Rb2MgSbI (space group P4/nmm), no spin by optB86b-vdW -> computed bandgap energy 1.0 eV
Na2HgGeTe4 (space group I-42m) by HSEsol -> computed bandgap energy 0.5 eV
La2CoSn4 (space group P-1), no spin by r²SCAN -> computed bandgap energy 0.0 eV
KAlICl3 (space group Pnma) by DD-r2SCANH with spin-orbit coupling -> computed bandgap energy 7.1 eV
Mg2NiH4 (space group I-42m) by r2SCAN+rVV10 -> computed bandgap energy 0.2 eV [experiment: Mg2NiH4 (low-temperature monoclinic, C2/c): band gap = 1.68 eV (powder, resistivity and reflection)]
GeSi3As (space group P-3m1) by HSE06 -> computed bandgap energy 0.6 eV
Cr2SiO4 (space group Fddd) by HSE06 -> computed bandgap energy 4.0 eV
Rb2Y2SnSe5 (space group P21/m) by HSE06 -> computed bandgap energy 1.6 eV
Se (space group Fd-3m) by GGA-PBE -> computed bandgap energy 0.5 eV [experiment: Se (grey (trigonal), P3121): band gap = 1.8 eV]
PbTa2O6 (space group P4/mmm) by HSE06 -> computed bandgap energy 2.9 eV
CsTl2Cl6 (space group F-43m) by HSE06 -> computed bandgap energy 0.0 eV
TlPd2S3 (space group P-3m1) by GGA-PBE -> computed bandgap energy 0.7 eV